CrB-type HfPt
functional: DFT (PBE)
mean density of states in a window of roughly ±0.2 eV centred on E_F: 0.487 states/eV per atom
average Fermi velocity: 4.187 10⁵ m/s

CrRu3Si4 [R3], on the lattice of CrCo3Si4
functional: DFT (PBE)
mean density of states in a window of roughly ±0.2 eV centred on E_F: 0.600 states/eV per atom

TiMo [Cmmm], +3% uniaxial strain along [001]
functional: DFT (r2SCAN)
mean density of states in a window of roughly ±0.2 eV centred on E_F: 1.281 states/eV per atom
average Fermi velocity: 4.213 10⁵ m/s
longitudinal stress in uniaxial tension (+) or compression (−): 4.062 GPa

Ni [Fm-3m]
functional: DFT (PBEsol)
mean density of states in a window of roughly ±0.2 eV centred on E_F: 1.650 states/eV per atom
average Fermi velocity: 2.854 10⁵ m/s
spin polarization around the Fermi energy: -79.52 %
maximum local spin moment: 0.628 μB
observed: ordered moment = 0.6 μB (fcc, for Ni, 0 K, neutron diffraction)